First-principles data

- tantalum (Ta) (space group Im-3m), interstitial Be atom: RPBE on r²SCAN geometries (remark: not checked against measurements) E_sol(Be) vs. bulk Be 2.41 eV
- reaction Al(N(CH3)2)2Cl* → Al(N(CH3)2)Cl* + N(CH3)2* on Al-terminated D023-ZrAl3(110): harmonic transition-state theory on r²SCAN+rVV10//rev-vdW-DF2 (remark: the same calculation in rev-vdW-DF2 missed its lab check on barriers) lg(k_fwd/s⁻¹) at 200 °C 5.8, lg(k_fwd/s⁻¹) at 300 °C 7.1, lg(k_fwd/s⁻¹) at 400 °C 8.0, log10 of the reverse rate coefficient in s⁻¹ per surface site at 300 °C, for unit coverages of the reacting species 3.6, common logarithm of the reaction probability per molecule striking the surface from the gas at 300 °C 0.0
- a parallel bilayer of GaSe sliding from AbbA BccB to AbbA CaaC stacking, at -4% biaxial strain, sites lettered from the bottom, anions in capitals: r²SCAN+rVV10 (remark: not checked against measurements) 2D elastic coefficient C11 for an individual layer 111.3 N/m, 2D elastic coefficient C12 for an individual layer 31.4 N/m
- amorphous In-Ga-Zn oxide (In:Ga:Zn = 10:1:1), O atom (bonded to 3 In and 1 Ga; 3.94 Å from the defect) at interstitial H (charge +1; as a hydroxyl; nearest metals Zn at 2.5 Å, In at 2.8 Å, In at 2.9 Å, In at 2.9 Å and In at 3.0 Å): HSE06 on r²SCAN geometries (remark: such values missed their lab check; a learned potential made the glass; the sign means little, as η is near 1) ¹⁷O QCC (C_Q) -2.34 MHz
- OH-terminated anatase TiO2(001) (4.7 terminal OH nm⁻²), C atom (bonded to 3 H and C; C-C 1.49 Å) of intact adsorbed acetylacetone (enol), coverage = 0.78/nm2: PBEsol ΔSCF on r²SCAN+rVV10 geometries (remark: not checked against measurements; the real surface's full reconstruction is left out) C 1s core-level shift with respect to C bound to 3 H and one C in gas-phase acetylacetone, 1.50 Å from its non-hydrogen neighbour -0.51 eV
- encounter complex of RhCl(CO) and PH3 en route to the oxidative-addition product RhH(PH2)Cl(CO) in the gas phase, in the S = 1 spin state: PW6B95-D3(BJ)//ωB97X-D3(BJ) (remark: not checked against measurements) relative enthalpy ΔH at 298 K (isolated reactants taken as zero) -86.7 kJ/mol
- single Mn atom adsorbed on Ru(0001) at a biaxial strain of −1.5%: RPBE (remark: not checked against measurements) surface migration energy by the hopping mechanism, easiest direction 0.139 eV
- gaseous [InCl3]2, name: indium trichloride dimer: binary-encounter-Bethe (BEB) theory on G0W0 levels//ωB97X-D3(BJ) (remark: not checked against measurements) electron energy at the ionization cross section maximum 74 eV
- indium arsenide (InAs) (space group F-43m), pure shear stress on the (111) plane in the [-1-12] direction: r²SCAN true stress in shear at 21% strain 5.58 GPa, true stress in shear at 24.5% strain 6.24 GPa, true stress in shear at 28% strain 6.77 GPa, true stress in shear at 31.5% strain 6.96 GPa, true stress in shear at 35% strain 6.90 GPa, true stress in shear at 38.5% strain 6.41 GPa
- CH3CHCHC adsorbed on Si/Ti-terminated C54-TiSi2(131) (axes a < b < c): RPBE//rev-vdW-DF2 (remark: the same calculation in rev-vdW-DF2 missed its lab check) energy of formation from CH4(g) and H2(g) 4.39 eV
- Ca adatom on free-standing single-layer 1H-MoS2 containing three empty S columns about one ring: HSE06+rVV10 on r²SCAN+rVV10 geometries (remark: the same calculation in r2SCAN+rVV10 missed its lab check; a lower state that displaces an atom of the sheet isn't counted) E_sheet + E_free atom − E_sheet+atom at the most stable site 4.52 eV, energy relative to an adatom on the pristine sheet at its deepest site -2.98 eV
- amorphous In-Zn mixed oxide with a molar In-to-Zn ratio of 1:5, O atom (bonded to 2 In and 2 Zn; 3.23 Å from the defect) at an O vacancy holding one H (charge +1; as H on metal; the missing O was bonded to 1 In and 3 Zn; nearest metals Zn at 2.1 Å, Zn at 2.2 Å, Zn at 2.4 Å, In at 2.4 Å and Zn at 3.1 Å): r²SCAN (remark: such values missed their lab check; a learned potential made the glass; the sign means little, as η is near 1) ¹⁷O QCC (C_Q) 4.32 MHz, electric-field-gradient (EFG) asymmetry η 0.93
- P42/nmc HfO2 containing 3.12% uncompensated V_O per O site, pseudomorphic to the polar phase's (111) plane biaxially strained by +2%, adopting its own minimum-energy orientation, Hf32O62 cell: GGA-PBEsol (remark: not checked against measurements; the tetragonal cell is distorted, and is tetragonal only on average) theoretical energy gap (counting any defect levels) 1.19 eV
- near-interface W vacancy in the amorphous HfO2/monolayer WSe2 stack, distance 3.2 Å from interface 2 into the WSe2 monolayer, site bonded to 6 Se atoms: HSE06+D3(BJ) (remark: one site in one model; one charge is only metastable; this method missed its lab check) vertical +1 → 0 transition level above the valence band maximum of monolayer WSe2 0.14 eV, Franck-Condon relaxation energy in charge state 0 after the vertical transition from +1 0.22 eV, vertical 0 → +1 transition level above the valence band maximum of monolayer WSe2 -0.42 eV, Franck-Condon relaxation energy in charge state +1 after the vertical transition from 0 0.34 eV, mass-weighted structural difference between the equilibrium geometries in charge states +1 and 0 4.2 amu^½ Å
- isolated Sn(ads) at step B (triangular microfacet) of Hf(0001): transition-state theory on r²SCAN+rVV10 with PBEsol's prefactor (remark: this method missed its lab check on barriers; the slab's magnetism may be an artefact) single-path hop rate of a step-attached adatom along the step foot at 25 °C 430000 s⁻¹, single-path hop rate of a step-attached adatom along the step foot at 100 °C 9e+06 s⁻¹, single-path hop rate of a step-attached adatom along the step foot at 250 °C 2.9e+08 s⁻¹, single-path hop rate of a step-attached adatom along the step foot at 400 °C 2e+09 s⁻¹
- InGaZnO4 (space group P2/m), W on In's site next to interstitial F, Ga and Zn ordered in rows, charge +1, spin 1/2, on the In site with 6 O at a mean 2.19 Å, about Cs symmetry, nucleus: Zn with 4 O at 1.96 to 2.05 Å, 3.52 Å from the atom with the most spin, mean of 2 alike: PBEsol on HSE06 geometries (remark: sensitive to the k-mesh) zinc-67 nuclear quadrupole coupling constant (NQCC) 10.5 MHz, N↑ − N↓ in the atom's Voronoi cell 0.001 electrons
- aluminum nitride (AlN), Al vacancy neighboring Sc incorporated on the Al sublattice, charge -2, spin 1/2, about C1 symmetry, nucleus: Al with 4 N at 1.86 to 1.89 Å, 1.89 Å from the atom with the most spin: r²SCAN on HSE06 geometries quadrupole coupling constant CQ(²⁷Al) -4.29 MHz, N↑ − N↓ in the atom's Voronoi cell 0.001 electrons
- the reaction SiBr4* → SiBr3* + Br* on Mo(111): r²SCAN+rVV10//rev-vdW-DF2 (remark: the same calculation in rev-vdW-DF2 missed its lab check; it probably has a faster way to split; no saddle, as the path falls straight to the products; a reactant or product has no intact minimum; further bonds break past the saddle) top of the proposed energy profile, with the gas-phase reactant as the zero of energy -0.68 eV
- gallium arsenide (GaAs), Na incorporated on the Ga sublattice, charge -1, spin 1/2, about C3v symmetry, nucleus: Ga with 4 As at 2.45 to 2.46 Å, 4.2 Å from the atom with the most spin, mean of 3 alike: HSE06 (remark: the isotropic part lacks core polarization) isotropic hyperfine parameter a(⁶⁹Ga) -8.30 MHz, axial hyperfine coupling constant b of ⁶⁹Ga (with A∥ = a + 2b) -0.35 MHz
- gallium nitride (GaN), Zn incorporated on the Ga sublattice neighboring Al incorporated on the Ga sublattice, spin-polarized, total moment 1 μB at charge state 0 and 0 μB at charge state -1: r²SCAN (remark: depends on the cell's size; such values missed their lab check) E_rel (q = 0, from the q = -1 geometry) 0.17 eV, Huang–Rhys factor on the q = 0 potential energy surface, starting from the q = -1 structure 2.3, effective phonon frequency ħΩ for charge state 0 in the 0/-1 configuration coordinate diagram 33 meV, E_rel (q = -1, from the q = 0 geometry) 0.18 eV, Huang–Rhys factor on the q = -1 potential energy surface, starting from the q = 0 structure 2.4, effective phonon frequency ħΩ for charge state -1 in the 0/-1 configuration coordinate diagram 41 meV
- Ru/o-ZrO2/Ru stack in short circuit ((111)-oriented Pca2_1 film, (0001)-oriented metal), 6 cation planes thick, hcp Ru strained to fit the film, abrupt single-domain model, polarization counted from cubic fluorite, with 1/2 O removed and 1/2 N added for each outermost cation at its top interface, at the bottom electrode: PBEsol on r²SCAN+rVV10 geometries (remark: the same calculation in r2SCAN+rVV10 missed its lab check; includes any change in the interface's bonding) change in electron Schottky barrier height on polarization reversal (P away from minus toward the electrode) -0.24 eV
- clean strained Si(001)-(2×1), ε∥ = +1.5%, reaction Sn (adatom) + Si (top layer) → Sn (top layer) + Si (adatom) (an adatom's exchange into the top layer), slab model with a 2.44 nm² lateral cell: transition-state theory on rev-vdW-DF2//r²SCAN+rVV10 (remark: not checked against measurements; a higher saddle may lie on the way; its electronic state is in doubt) log10(k/s⁻¹) at 400 °C 4.4, log10(k/s⁻¹) at 600 °C 6.3, log10(k/s⁻¹) at 800 °C 7.5, log10(k/s⁻¹) at 1000 °C 8.3
- an In vacancy near the interface of Al2O3 on In0.5Ga0.5As(110), 2.6 Å into the In0.5Ga0.5As from interface 2, the lower (110) face of In0.5Ga0.5As against Al2O3, at a site bonded to 4 As: TASK (remark: one site in one model; a metastable level in HSE06; includes a wider rearrangement of the stack; the carrier is trapped on other atoms nearby; the defect moves or rebonds away from this site; not converged with the cell's size; a charge may be bound only by the small cell; an unsure charge correction; the same calculation in HSE06 missed its lab check) defect transition level (-2/-3) above EV of In0.5Ga0.5As 0.57 eV
- Pb2ZrTiO6 (space group R3m), Pd on Ti's site: DD-RSH-CAM shortest Pd–O bond length, q = 0 1.98 angstrom, displacement of Pd from the lattice site in charge state 0 0.17 angstrom, shortest Pd–O bond length, q = -2 2.15 angstrom, displacement of Pd from the lattice site in charge state -2 0.07 angstrom, shortest Pd–O bond length, q = -3 2.02 angstrom, displacement of Pd from the lattice site in charge state -3 1.01 angstrom
- Y- and P-codoped o-Hf0.5Zr0.5O2 (Pca2₁), Y at 6.25% and P at 6.25% of the cation sublattice, fully relaxed, one Hf14Zr14Y2P2O64 special quasirandom structure (SQS), single-domain, x_1 along the long axis and x_3 along P, with P referenced to fluorite: r²SCAN+rVV10 (remark: not checked against measurements) second-order elastic constant C11 302 GPa, second-order elastic constant C22 325 GPa, second-order elastic constant C33 332 GPa, second-order elastic constant C23 131 GPa, second-order elastic constant C13 112 GPa, second-order elastic constant C12 123 GPa
- titanium silicon carbide (Ti3SiC2) (space group P6_3/mmc), interstitial Fe atom: r²SCAN (remark: not checked against measurements) E_sol(Fe) vs. bulk Fe 1.07 eV
- gaseous InH2Et, name: ethyldihydridoindium: G0W0@ωB97X-D3(BJ)//ωB97X-D3(BJ) (remark: not checked against measurements) binding energy of occupied level 2, counted from the highest, with levels of like energy grouped 10.4 eV, binding energy of occupied level 3, counted from the highest, with levels of like energy grouped 12.6 eV, binding energy of occupied level 4, counted from the highest, with levels of like energy grouped 12.9 eV, binding energy of occupied level 5, counted from the highest, with levels of like energy grouped 13.7 eV, binding energy of occupied level 6, counted from the highest, with levels of like energy grouped 14.8 eV, binding energy of occupied level 7, counted from the highest, with levels of like energy grouped 15.2 eV
- bixbyite indium(III) oxide (space group Ia-3), N incorporated on the O sublattice neighboring N incorporated on the O sublattice, charge +2, spin 1, about C2 symmetry, nucleus: O with 4 In at 2.10 to 2.28 Å, 3.25 Å from the atom with the most spin, mean of 2 alike: PBEsol on HSE06 geometries isotropic ¹⁷O hyperfine constant A_iso -5.83 MHz, electron–nuclear dipolar coupling constant T for ¹⁷O (A∥ = A_iso + 2T) -1.41 MHz, ¹⁷O quadrupole coupling constant -1.51 MHz, N↑ − N↓ in the atom's Voronoi cell 0.018 electrons
- hydroxylated (101) face of α-cristobalite SiO2 with 4.9 OH nm⁻² present as single silanols, band of the bend of CH bonded to two O (the lower in wavenumber of 2 such; one mode per cell) at the reacting site after the step O-HfCl3* + HCOOH → O-HfCl2(O2CH)* + HCl (earlier: HfCl4 binds at O-H and loses Cl as HCl), computational cell 1.6 nm² in area: GGA-PBEsol (remark: such values missed their lab check in r2SCAN+rVV10; another conformer than in r2SCAN+rVV10; the product may have lower forms) vibrational frequency in the harmonic approximation 1015 cm-1
- IrAl intermetallic (space group Pm-3m), Sn incorporated on the Al sublattice: r²SCAN (remark: not checked against measurements; the ideal crystal is unstable in this method) Sn impurity formation energy, referenced to bulk Sn and bulk Al 3.38 eV
- Si_Hf at the 180° domain wall on (010) in polar orthorhombic Hf0.5Zr0.5O2 (space group Pca2_1), tetragonal pattern maintained, polar layers aligned, layer-by-layer cation ordering along c, -2% biaxial strain orthogonal to the polar axis, defect charge q = 0, located at (0, 0, 0) of the non-polar parent cell, one defect per 53 Å² of wall, oxygen staying within its cation tetrahedron as the wall moves: LDA on r²SCAN+rVV10 geometries (remark: not checked against measurements; the wall slides freely from some places; may be far too low, as this method favours a form midway through the step) activation energy for the domain wall to step through the defect (easier direction) 0.101 eV, barrier to the wall stepping through the defect in the less favourable direction 0.364 eV
- isolated titanium adatom on the (111) surface of platinum subjected to 3% tensile biaxial strain: GGA-PBEsol nearest-neighbor Pt distance at the saddle point of the minimum-barrier hop 2.26 angstrom, adatom z coordinate at the saddle point of the easiest hop, with the clean surface's topmost atom at z = 0 1.52 angstrom, Bader charge in the transition state (TS) of the easiest hop 1.35 e, abs(ms) of the adatom from Hirshfeld partitioning, saddle point of the lowest-barrier hop 0.00 μ_B